Calculated properties

[HSE06 hybrid DFT] BaSb2O6 (space group P-31m): theoretical E_g = 4.9 eV
[r2SCAN meta-GGA] KCuZn2S3 (space group P42/mmc): crystal density = 3.75 g/cc, energy relative to the most stable decomposition products = 92 meV atom⁻¹, crystal binding energy relative to isolated atoms = 3.22 eV atom⁻¹
[HSE06 hybrid DFT] Li6BBiN2 (space group P1): theoretical E_g = 2.0 eV
[r2SCAN meta-GGA] NaSrTc2O6 (space group I-42m): net magnetic moment μ = 0.0 μB per atom
[r2SCAN meta-GGA] CsCdP (space group P63/mmc): V/N = 33 Å^3/atom
[r2SCAN+U] TcVO4 (space group I4_1md): crystal density = 5.62 g/cc, energy relative to the most stable decomposition products = -9 meV atom⁻¹, N(E_F) = 0.05 per eV per atom
[r2SCAN meta-GGA] Na3SbS4 (space group P4_2/nmc): theoretical E_g = 1.8 eV
[HSE06 hybrid DFT] InCuSiTe4 (space group I-4): theoretical direct gap E_g^dir = 1.90 eV
[r2SCANh] Li4NCl (space group R-3m): V/N = 12 Å^3/atom
[r2SCAN meta-GGA] Ga3KRb (space group I4/mmm): modulus of elasticity in shear = 18 GPa, Young's modulus E = 44 GPa
[HSEsol] GaBeBS4 (space group I222): theoretical direct gap E_g^dir = 3.21 eV, crystal density = 2.75 g/cc, energy relative to the most stable decomposition products = 186 meV atom⁻¹
[PBEsol+U+V] WMnCl5 (space group P-6), element: W: mean Hubbard parameter U from linear-response calculations = 3.03 eV, average metal–ligand intersite Hubbard V from linear response = 0.13 eV, d-orbital contribution to the valence band maximum from PBEsol+U+V = 63 %
[r2SCAN+U] Tc2CoCdO6 (space group R3): enthalpy of formation = -1.5 eV atom⁻¹
[DFT (PBE)] Al2TiZr2Si4 (space group Cmcm): V/N = 17 Å^3/atom
[r2SCAN+rVV10] CuFeO5As (space group C2/c): maximum on-site magnetic moment = 3.89 Bohr magnetons, magnetization = 0.00 T, min(E_non-FM) − E_FM = -76.2 meV per magnetic atom
[vdW-DF3-opt2] La4Te3I2 (space group P-3m1): enthalpy of formation = -1.6 eV atom⁻¹
[r2SCAN meta-GGA] Lu6O7S2 (space group R-3): enthalpy of formation = -3.5 eV atom⁻¹
[HSE06 hybrid DFT] V2RbHSe2 (space group P4/mmm): net magnetic moment μ = 0.0 μB per atom
[r2SCAN meta-GGA] zinc-blende AgF: crystal density = 5.50 g/cc, crystal binding energy relative to isolated atoms = 2.88 eV atom⁻¹ [experimental value: AgF (NaCl type, Fm-3m): cohesive energy 135.5 kcal/mol; AgF (rock salt (B1), Fm-3m): density 7.076 g/cm³]
[r2SCAN+rVV10] Rb7LiC48Cl8 (space group Pm): V/N = 14 Å^3/atom
[r2SCAN meta-GGA] YAsSe (space group Pnma): crystal density = 5.98 g/cc, energy relative to the most stable decomposition products = -35 meV atom⁻¹, crystal binding energy relative to isolated atoms = 4.83 eV atom⁻¹, N(E_F) = 0.00 per eV per atom
[r2SCAN meta-GGA] LaSF (space group P4/nmm): crystal density = 5.51 g/cc, energy relative to the most stable decomposition products = -57 meV atom⁻¹, crystal binding energy relative to isolated atoms = 6.05 eV atom⁻¹ [experimental value: density 5.581 g/cm³ (tetragonal PbFCl type, X-ray density)]
[HSE06 hybrid DFT] Cs2Te (space group Pnma): theoretical direct gap E_g^dir = 2.56 eV [experimental value: band gap 3.3 eV]
[r2SCAN meta-GGA] Ba2TaO6B (space group Cmcm): V/N = 15 Å^3/atom
[r2SCAN meta-GGA] PtBaCl6 (space group F-43m): crystal density = 4.04 g/cc, crystal binding energy relative to isolated atoms = 3.47 eV atom⁻¹
[DFT (PBE)] Pt3TmB (space group P4mm) (remark: 4f moments left out): net magnetic moment μ = 0.0 μB per atom
[r2SCAN+rVV10] FeBrCl (space group P2/m): V/N = 23 Å^3/atom
[r2SCAN meta-GGA] LiCr2H6 (space group P42/mnm): V/N = 8 Å^3/atom
[r2SCAN+U] FeRaO3 (space group R-3m): crystal density = 7.78 g/cc, energy relative to the most stable decomposition products = -21 meV atom⁻¹, N(E_F) = 0.16 per eV per atom
[DFT (PBE)] ErRh3B2 (space group P6/mmm): enthalpy of formation = -0.7 eV atom⁻¹
[G0W0 from r2SCAN] CaH(NH2) (space group I41md): lowest direct QP gap from one-shot GW starting from r2SCAN = 6.97 eV, energy difference between the lowest direct and fundamental quasiparticle gaps (G₀W₀, r²SCAN starting point) = 0.00 eV
[HSEsol] InKTe2 (space group I4/mcm): theoretical E_g = 1.7 eV